Computed values

ordered W<sub>0.5</sub>Mo<sub>0.5</sub>Se<sub>2</sub> [R3m], carriers: holes; HSE06; smallest HSE06 direct gap between the top two valence bands near the band edge 0.41 eV; average in-plane hole effective mass (HSE06) 0.65 m0